With ωB97X-D3(BJ), we obtain for the product complex of the gas-phase ligand exchange Rh(acac)(cod) + AlH(CH3)2 → RhH(cod) + Al(acac)(CH3)2 (singlet; acac: acetylacetonate, cod: 1,5-cyclooctadiene) an entropy at 298 K and 1 bar relative to the separated reactants of -196.1 J/(mol K), a Rh-Al distance (additional bond between the two reactants) of 2.39 Å, a Rh-Al Mayer bond order (additional bond between the two reactants) of 0.55, a Rh-C distance (additional bond between the two reactants) of 2.10 Å, a Rh-C Mayer bond order (additional bond between the two reactants) of 0.74 and a total Hirshfeld charge on the first reactant's atoms of 0.10 e.